Simulation summary

HfCoNiSi$_{2}$ in I-4m2 by GGA-PBE -> formation energy -0.74 eV/atom
GaAl4P5 in Cm, neutral P vacancy (site 2 of 5), 30-atom cell, from the pure elements by SevenNet-l3i5+D3(BJ) (machine-learned potential) -> ΔE$_{f}$ 3.27 eV
WMo$_{3}$Te$_{8}$ in P-6m2, neutral missing tellurium atom (VTe) (site 1 of 4), pure-element reservoirs, 36-atom supercell by r²SCAN (remark: doubtful: it includes the strain energy of another functional's geometry) -> ΔE$_{f}$ 1.76 eV
CuPt-type Ga$_{2}$AsSb, neutral missing antimony atom (VSb), 28-atom supercell by r²SCAN -> average outward displacement of the defect's nearest neighbors -0.324 Å, largest displacement of a host atom 0.626 Å
PbSi$_{3}$Sn$_{4}$ in Cm by GGA-PBEsol -> mean atomic volume 29.4 Å³/atom
YScTa$_{2}$O$_{8}$ in P2, hafnium on the scandium site (HfSc), 1 out of 4 by HSE06 -> theoretical maximum gap around the Fermi energy 5.527 eV, theoretical highest occupied to lowest unoccupied eigenvalue gap 0.000 eV, M$_{tot}$ per cell 1 μ_B, max. atomic spin moment m$_{s}$ 0.103 μ_B
Ti$_{2}$CuAl in P4/mmm, neutral boron at an interstitial site ($\mathrm{B_{i}}$), pure-element reservoirs, 32-atom supercell by GGA-PBEsol -> ΔE$_{f}$ 0.28 eV
LiS (lithium disulfide) in P6$_{3}$/mmc by r²SCAN -> mean atomic volume 16.3 Å³/atom
TiHfSe$_{4}$ in P-3m1, arsenic on the selenium site (AsSe) (next to 3 Ti), 25% As doping by LDA -> D(E) averaged from about 0.4 eV below to about 0.4 eV above E$_{F}$ 0.424 states/eV per atom
ErYFe$_{4}$ in F-43m, zirconium on the erbium site (ZrEr), 1 out of 4 by GGA-PBE -> lattice parameter along the a axis 7.209 Å, average bond length at the dopant site (16 nearest neighbors) 2.997 Å, atomic volume change ΔΩ/Ω$_{0}$ -1.022 %
TaWSi$_{4}$ in Cmmm, (010)-oriented surface, 8.0 Å thick film by GGA-PBE -> D(E) averaged from about 0.2 eV below to about 0.2 eV above E$_{F}$ 0.373 states/eV per atom
Ga$_{3}$As$_{2}$Sb in Imm2, (010)-oriented surface, 18.8 Å thick film by r2SCAN+rVV10 -> ionization energy 4.81 eV